DFT results

Compound & Space group & Theory & Remark & Mixing enthalpy with respect to P213 RhAsS and P213 RhAsSe [meV atom⁻¹] \\
\hline
Rh$_{4}$As$_{4}$SeS$_{3}$ & R3 & r²SCAN+rVV10 & doubtful: it includes the strain energy of another functional's geometry & 9.616 \\